First-principles data

formula; case; method; remark; result
parallel bilayer of H-WTe2 on SnS2 in AbC CaC stacking; site letters run upward, cations lowercase and anions uppercase, layers constrained to equal in-plane lattice constants; HSE06-D3(BJ) on r²SCAN+rVV10 geometries; "not checked against measurements; sensitive to the layer spacing, which this method didn't relax"; energy relative to AbC AbA stacking 135.54 meV per unit cell
parallel bilayer of H-WTe2 on ZrS2 in AbC BcB stacking; site letters run upward, cations lowercase and anions uppercase, layers constrained to equal in-plane lattice constants; optB86b-vdW; "not checked against measurements; rough, as the gap is nearly or fully closed; sensitive to the choice of valence shells"; "energy relative to AbC AbA stacking 17.44 meV per unit cell; d_int (distance between the layers' facing atomic planes) 3.219 Å"